Computed values

r2SCAN with HSE06 band edges predicts that an Al atom occupying a Ge lattice site in tetragonal Be2GeSiAs4 (I-4) (at the allowed chemical potentials that minimize its formation energy) has a formation energy with Fermi level in mid gap of 0.00 eV.
r2SCAN with HSE06 band edges gives an O-site vacancy in orthorhombic Ca2ZnO3 (Cmc21) (under growth conditions most conducive to the defect, on the 4a site at (0, 0.37, 0.05)) (remark: further charges may be stable) a formation energy with Fermi level in mid gap of 0.68 eV.
r2SCAN+rVV10 with HSE06 band edges gives a Cd-on-Zn antisite in tetragonal CdZnTe2 (I-42d) (at the allowed chemical potentials that minimize its formation energy) a formation energy with Fermi level in mid gap of 0.07 eV.
r2SCAN+rVV10 with HSE06 band edges gives a Ni atom occupying a Zn lattice site in triclinic ZnIn2TeSe3 (P1) (at the allowed chemical potentials that minimize its formation energy) a formation energy with Fermi level in mid gap of 0.59 eV.
r2SCAN+rVV10 with HSE06 band edges predicts that a Te atom occupying a Bi lattice site in trigonal BaMg2Bi2 (P-3m1) (at the allowed chemical potentials that minimize its formation energy) has a formation energy with Fermi level in mid gap of 0.22 eV.
r2SCAN with HSE06 band edges gives Ca on Ag's site in AgI3O8 (Pnc2) (site 2b at 0.5 0 0.03, in equilibrium with the phases into which the crystal would decompose) (remark: further charges may be stable) a formation energy with Fermi level in mid gap of 1.12 eV.
r2SCAN with HSE06 band edges gives interstitial Hf in HfSiO4 (I41/amd) (in the growth that favours it most) a formation energy with Fermi level in mid gap of 5.66 eV.
r2SCAN with HSE06 band edges predicts that an As atom occupying a S lattice site in orthorhombic NdPS (Pnma) (Wyckoff 4c, x = 0.48, y = 0.25, z = 0.69, in the chemical potential limit that most favors the defect) has a formation energy with Fermi level in mid gap of 1.27 eV.
r2SCAN+rVV10 with HSE06 band edges predicts that a Si atom occupying a P lattice site in hexagonal SrIn2P2 (P63/mmc) (at the allowed chemical potentials that minimize its formation energy) has a formation energy with Fermi level in mid gap of 0.38 eV.
r2SCAN+rVV10 with HSE06 band edges predicts that a Fe atom occupying a Cd lattice site in orthorhombic Cd4SeS3 (Pmn21) (4b site (0.24, 0.66, 0.98), under growth conditions most favorable to the defect) has a formation energy with Fermi level in mid gap of 0.28 eV.
r2SCAN with HSE06 band edges gives a F atom occupying an O lattice site in triclinic Li8Ta2O9 (P-1) (Wyckoff 2i, x = 0.02, y = 0.35, z = 0.86, growth conditions giving the defect its lowest formation energy) (remark: further charges may be stable) a formation energy with Fermi level in mid gap of -0.70 eV.
r2SCAN with HSE06 band edges gives Al vacancy in BaAl4O7 (Pmn21) (site 4b at 0.25 0.18 0.47, in the growth that favours it most) (remark: further charges may be stable) a formation energy with Fermi level in mid gap of 3.75 eV.
r2SCAN with HSE06 band edges predicts that a Co atom occupying a Zn lattice site in tetragonal ZnGa2S4 (P-42m) (at the allowed chemical potentials that minimize its formation energy) (remark: further charges may be stable) has a formation energy with Fermi level in mid gap of -0.01 eV.
r2SCAN with HSE06 band edges gives a Bi-site vacancy in sillenite-type Bi12TiO20 (at the allowed chemical potentials that minimize its formation energy) a formation energy with Fermi level in mid gap of 2.05 eV.
r2SCAN with HSE06 band edges gives interstitial O in BaSi2O5 (C2/c) (in the growth that favours it most) a formation energy with Fermi level in mid gap of 2.20 eV.
r2SCAN with HSE06 band edges gives a Cl atom occupying an O lattice site in CaSiO3-walstromite (Wyckoff 2i, x = 0.41, y = 0.38, z = 0.41, growth conditions giving the defect its lowest formation energy) a formation energy with Fermi level in mid gap of 1.82 eV.
r2SCAN+rVV10 with HSE06 band edges predicts that a N atom occupying a Se lattice site in monoclinic Na3Tm2InSe6 (C2/m) (Wyckoff 4i, x = 0.25, y = 0, z = 0.73, growth conditions giving the defect its lowest formation energy) has a formation energy with Fermi level in mid gap of 2.31 eV.
r2SCAN with HSE06 band edges gives Ir vacancy in IrP3O9 (P-1) (site 1a at 0 0 0, in the growth that favours it most) (remark: further charges may be stable) a formation energy with Fermi level in mid gap of 0.87 eV.
r2SCAN with HSE06 band edges predicts that an O-site vacancy in triclinic Bi3TaO7 (P-1) (Wyckoff 2i, x = 0.47, y = 0.38, z = 0.69, growth conditions giving the defect its lowest formation energy) has a formation energy with Fermi level in mid gap of 0.63 eV.
r2SCAN with HSE06 band edges predicts that a F atom occupying a Se lattice site in chalcopyrite AgAlSe2 (at the allowed chemical potentials that minimize its formation energy) has a formation energy with Fermi level in mid gap of 1.68 eV.
r2SCAN+rVV10 with HSE06 band edges gives a Cu atom occupying a W lattice site in 2H-WSe2 (at the allowed chemical potentials that minimize its formation energy) a formation energy with Fermi level in mid gap of 3.12 eV.
r2SCAN with HSE06 band edges gives Cl on O's site in YB3O6 (Ibam) (site 8j at 0.07 0.16 0, in the growth that favours it most) a formation energy with Fermi level in mid gap of 1.64 eV.
r2SCAN+rVV10 with HSE06 band edges gives N on Te's site in Ag2CdSiTe2Se2 (C2) (in the growth that favours it most) a formation energy with Fermi level in mid gap of 3.24 eV.
r2SCAN with HSE06 band edges gives Zn on Ca's site in CaZnO2 (Pna21) (in the growth that favours it most) (remark: Its formation energy is below zero at every Fermi level, so either the crystal takes up this defect in bulk, or a competing phase that would limit it isn't listed) a formation energy with Fermi level in mid gap of -0.28 eV.